low-density amorphous structure of InGaZnO$_{4}$ at 5.24 grams per cubic centimetre, Zn atom (bonded to 4 O at 1.86 to 2.37 Å), quenched, defect-free, sample ID 6 / LAK on r2SCAN geometries (remark: such values missed their lab check; a learned potential made the glass) / QCC C_Q for Zn-67 37.2 MHz